Calculated properties

formula; system; theory; result
gallium nitride; silver substituting for gallium (Ag_Ga), defect charge -1, electron spin 1/2, point symmetry close to C_3v; DFT-HSE06; "N↑ − N↓ summed over all Ag atoms 0.32 electrons; N↑ − N↓ summed over all Ga atoms 0.00 electrons; N↑ − N↓ summed over all N atoms 0.68 electrons"
β-gallium oxide; silver substituting for gallium (Ag_Ga), charge 0, spin 1, on the Ga site with 6 O at a mean 2.00 Å, about Cs symmetry; PBEsol on HSE06 geometries; "N↑ − N↓ summed over all Ag atoms 0.77 electrons; N↑ − N↓ summed over all Ga atoms 0.02 electrons; N↑ − N↓ summed over all O atoms 1.20 electrons"
zinc oxide; aluminum–silver defect pair (Al_Zn–Ag_Zn), spin-1/2 center with charge +1 and roughly C1 symmetry; r²SCAN on HSE06 geometries; "N↑ − N↓ summed over all Ag atoms 0.35 electrons; N↑ − N↓ summed over all Al atoms 0.00 electrons; N↑ − N↓ summed over all O atoms 0.59 electrons; N↑ − N↓ summed over all Zn atoms 0.06 electrons"